Compound  Space group  Case  Theory  Vacuum work function [eV]
Ti-Nb-Ni-Zn compound TiNbNi2Zn2  -  (10-10) slab, slab thickness of about 15 Å  GGA-PBEsol  4.9
C3 Si2 W1  Imm2, No. 44  (0 1 0) slab, thickness t = 4.8 Å  GGA-PBEsol  5.4